Computed values

[rev-vdW-DF2] Zn2SnGeS6 [R3]: calculated band gap = 0.77 eV
[r²SCAN] Si3Se4 [C2/m]: volume = 21.1 Å³/atom
[r2SCAN+rVV10] Sc6SeTe8 [P3m1], -1% biaxial strain in the (0001) plane: energy relative to the unstrained cell = 1.885 meV/atom, mean in-plane stress, positive in tension = -0.969 GPa
[r²SCAN] Hf6SnSi [Pm-3]: Poisson's ratio (Hill average) = 0.314, longitudinal speed of sound in a polycrystal = 3.883 km/s, transverse speed of sound in a polycrystal = 2.021 km/s, elastic Debye temperature = 245.9 K